DFT results

cubic MgHfCu4 [F-43m, cubic] by r²SCAN => formation energy -0.15 eV/atom
monoclinic K2SbB3O8 [P21/c, monoclinic] by r²SCAN => elastic constant (C44) 26.0 GPa, elastic constant (C55) 43.4 GPa, elastic constant (C66) 38.0 GPa, elastic constant (C15) 24.4 GPa, elastic constant (C25) 9.3 GPa, elastic constant (C35) 10.4 GPa